Calculated properties

Formula, Space group, System, Theory, Cr solution enthalpy [eV], ΔH_sol(Cr) at saturation [eV], Misfit volume of Cr [Å3]
Co3Ir, Pm-3m, dilute Cr solute, DFT (r2SCAN), -0.04, 1.08, 0.5
Hf2N3Y, P-3m1, dilute Cr dopant, DFT (r2SCAN), 1.19, 1.19, -4.2